monoclinic TaO₂(ClO₂) (space group P2₁) was studied in DFT-r2SCAN (remark: without LO-TO splitting), where its highest zone-center phonon frequency equals 944 cm-1.
Y2SiO4(CO3) (space group P-1) was studied in DFT-r2SCAN (remark: without LO-TO splitting), where its highest zone-center phonon frequency equals 1480 cm-1.
monoclinic bismuth cadmium oxide (Bi₂CdO₄) (space group C2/m) was studied in r²SCAN+D4 (remark: without LO-TO splitting), where its highest zone-center phonon frequency equals 513 cm-1.
KNaBe2F6 (space group Cm) was studied in r²SCAN+rVV10 (remark: without LO-TO splitting), where its highest zone-center phonon frequency equals 937 cm-1.